First-principles data

[r2SCAN+rVV10] TiAl(001) [P4/mmm]/Ba2PdF6(100) [Cmce] (remark: this method failed a lab check: work of separation): work of separation W_sep = 1.58 J/m²
[a dielectric-dependent hybrid with spin–orbit coupling] CaTiO3/AgSbO3 on CaTiO3(001) (remark: this method failed a lab check: barrier for electrons): E_c(AgSbO3) - E_c(CaTiO3) = -2.171 eV
[r2SCAN+rVV10 with HSE06 band edges] Sb2S3(100) [Pnma]/ZnSe(110) [F-43m]: E_v(Sb2S3) - E_v(ZnSe) = -0.59 eV, E_c(Sb2S3) - E_c(ZnSe) = -1.15 eV
[r2SCAN+rVV10 with HSE06 band edges] Be(0001) in contact with BAs(110): n-type barrier height = 1.00 eV
[r2SCAN+rVV10] CsAu(110) [Pm-3m]/AlWO4(20-1) [C2/m]: work of separation W_sep = 0.55 J/m², minimum distance across the interface d_min = 2.94 Å, interface dipole potential = -3.01 eV
[r2SCAN+rVV10] V3Sb(110) [Pm-3n]/Ga2AsP(100) [P-4m2] [zincblende (110)] (remark: this method failed a lab check: work of separation): work of separation W_sep = 3.88 J/m²
[r²SCAN] TiSi3 on amorphous HfO2 (remark: a learned potential made the glass; this method failed a lab check: effective work function on HfO₂): effective metal work function = 3.822 eV
[a dielectric-dependent hybrid with spin–orbit coupling] β-Al0.5In0.5GaO3/β-Al1.25In0.5Ga0.25O3 on β-Al0.5In0.5GaO3(001): E_c(β-Al1.25In0.5Ga0.25O3) - E_c(β-Al0.5In0.5GaO3) = 0.430 eV, computed bandgap of β-Al0.5In0.5GaO3 = 4.664 eV, computed bandgap of β-Al1.25In0.5Ga0.25O3 = 5.479 eV
[HSE06 with spin–orbit coupling] junction between Si0.65625Ge0.21875Sn0.125 and Ge on Si0.5Ge0.5(110): E_c(Ge) - E_c(Si0.65625Ge0.21875Sn0.125) = 0.294 eV, E_v(Si0.65625Ge0.21875Sn0.125) - E_v(Ge) = -0.369 eV, computed bandgap of Si0.65625Ge0.21875Sn0.125 = 0.623 eV, computed bandgap of Ge = 0.548 eV
[r2SCAN+rVV10] Pnma Ni2Si(100) on C2/m BiS2(10-1) (remark: this method failed a lab check: work of separation): work of separation W_sep = 1.94 J/m²
[r2SCAN+rVV10] TaN(100) [Fm-3m]/Sc2Si2O7(010) [C2/m] (remark: this method failed a lab check: work of separation): work of separation W_sep = 2.07 J/m²
[r2SCAN+rVV10] CuAu(101) in contact with Ti-terminated PbTiO3(100) (remark: this method failed a lab check: a work of adhesion's change between two substrates): work of separation W_sep = 1.00 J/m², adhesion work (no more than twice the surface energy of the metal) = 1.00 J/m², Young contact angle θ_Y = 107 deg
[r2SCAN+rVV10 with HSE06 band edges] K2SiF6(110) [Fm-3m]/CsS(011) [Immm]: E_v(K2SiF6) - E_v(CsS) = -6.43 eV, E_c(K2SiF6) - E_c(CsS) = 1.06 eV
[r2SCAN+rVV10] Ga(010) in contact with TiO2-terminated SrTiO3(001): equilibrium interface separation d_eq = 1.76 Å
[r2SCAN+rVV10] FePt(100) [P4/mmm]/In4Te3(010) [Pnnm] (remark: this method failed a lab check: work of separation): work of separation W_sep = 2.11 J/m²
[r2SCAN+rVV10 with HSE06 band edges] Pnma ThS2(100) on P-4m2 Ga2AsP(100) [zincblende (110)]: E_v(ThS2) - E_v(Ga2AsP) = -1.03 eV, E_c(ThS2) - E_c(Ga2AsP) = -1.14 eV
[r²SCAN] a-La0.7Zn0.3O1.35/4H-SiC (remark: a learned potential made the glass): mass density of the insulator = 5.964 g cm⁻³, ε_inf (insulator) = 4.130
[r²SCAN] interface between crystalline W3Cr and a-HfO2, with 7 O/nm² at the interface (remark: a learned potential made the glass): vacuum work function of the separated metal slab = 5.588 eV, rigid work of separation = 2.577 J/m²
[a dielectric-dependent hybrid with spin–orbit coupling] junction between β-Al0.5In0.25Ga1.25O3 and β-Ga2O3 on β-Al1.25In0.25Ga0.5O3(−201) (remark: this method failed a lab check: barrier for holes): E_v(β-Al0.5In0.25Ga1.25O3) - E_v(β-Ga2O3) = 0.161 eV
[r²SCAN] amorphous La0.8Ta0.2O1.7 on InGaAs2 (remark: a learned potential made the glass; this method failed its lab check): mass density of the insulator = 6.634 g cm⁻³, ε_inf (insulator) = 4.224
[r2SCAN with hybrid band edges] amorphous Si0.6Al0.4O0.72N0.72 on GaAs (remark: a learned potential made the glass; this method failed its lab check): conduction band offset (CBO, barrier for electrons) = 2.521 eV, valence band offset (VBO, barrier for holes) = 2.083 eV
[r2SCAN+rVV10 with HSE06 band edges] Ba2HfS4(001) [I4/mmm]/CsCuO(100) [Cmcm]: E_v(Ba2HfS4) - E_v(CsCuO) = -1.10 eV, E_c(Ba2HfS4) - E_c(CsCuO) = -1.66 eV
[HSE] GaP(110) [F-43m]/Si(110) [Fd-3m], fit 2 (remark: this method missed its lab check): E_v(GaP) - E_v(Si) = -0.47 eV, E_c(GaP) - E_c(Si) = 0.62 eV [expt.: the interface of Si with GaP: valence band offset 0.8 eV (Si's edge is the higher, no intralayer), conduction band offset 0.33 eV (in size, (110) face, amorphous or crystalline Si on GaP(110), photoemission)]
[r2SCAN+rVV10] Fm-3m Pt(110) on I-42d ZnCN2(110) (remark: this method failed a lab check: work of separation): work of separation W_sep = 1.18 J/m²
[r²SCAN] amorphous Ga0.6Nb0.4O1.9 on 4H-SiC (remark: a learned potential made the glass): mass density of the insulator = 4.252 g cm⁻³, ε_inf (insulator) = 3.508
[r²SCAN] RhGa/CdTe(110) interface: specific interfacial energy = 1.01 J/m²
[r2SCAN+rVV10] Ni3Se2(10-11) [R32]/GeTe(100) [Fm-3m] (remark: this method failed a lab check: work of separation): work of separation W_sep = 0.93 J/m²
[r2SCAN+rVV10] PdHg(101) [P4/mmm]/GeAsSe(001) [Pnna]: minimum distance across the interface d_min = 2.52 Å, interface dipole potential = 0.27 eV
[r2SCAN+rVV10 with HSE06 band edges] Ge(100) [Fd-3m]/ZrO2(001) [P42/nmc]: E_v(Ge) - E_v(ZrO2) = 4.58 eV, E_c(Ge) - E_c(ZrO2) = -0.44 eV [expt.: the interface of Ge with ZrO2: valence band offset 3.36 eV (Ge's edge is the higher, PLD film, XPS), conduction band offset 1.76 eV (in size, XPS)]
[r2SCAN+rVV10 with HSE06 band edges] 1L SnO on a TaC(100) electrode (remark: this method failed a lab check: a barrier's change between two contacts, against spectra): n-type barrier height = 1.284 eV, p-type barrier height = 2.705 eV
[r2SCAN+rVV10] Pd3Sn(110) [Pm-3m]/CaSnF6(01-12) [R-3]: minimum distance across the interface d_min = 2.47 Å, interface dipole potential = 0.26 eV
[a dielectric-dependent hybrid with spin–orbit coupling] β-Al1.25In0.5Ga0.25O3/β-Ga2O3 on β-Ga2O3(001) (remark: this method failed a lab check: barrier for holes): E_v(β-Al1.25In0.5Ga0.25O3) - E_v(β-Ga2O3) = -0.145 eV